Calculated properties

crystal & symmetry & system & functional & remark & work function [eV] \\
\hline
(001) Mg$_{4}$In$_{4}$Sn surface & I4/mmm & 8.8 Å film & PBEsol+D3(BJ) & - & 3.91 \\
(001) ZrAg$_{4}$ surface & Immm & 14.5 Å film & r2SCAN+SOC & - & 3.43 \\
(10$\bar{1}$0) ScIn$_{2}$N$_{3}$ surface & P$\bar{3}$m1 & 11.3 Å film & r2SCAN+D3(BJ)-ATM & - & 5.17 \\
La$_{3}$Ag$_{2}$Zn & - & (110)-oriented slab, about 11 Å thick ({110} on the underlying cubic axes) & hybrid DFT (HSE06) & - & 2.85 \\
Ga$_{2}$S$_{2}$Te & - & isolated sheet & rev-vdW-DF2 & - & 5.40 \\
(001) Ag$_{8}$Zn$_{2}$Ga surface & C2/m & 12.2 Å film & HSEsol & - & 4.14 \\
(101) Ruddlesden-Popper Sr$_{3}$Fe$_{2}$O$_{6}$ surface & - & 11.2 Å film & AM05 & not the ground state & 3.15 \\
(10$\bar{1}$0) Pd$_{3}$Cu surface & P6$_{3}$/mmc & 9.3 Å film & DFT (PBEsol) & - & 5.15 \\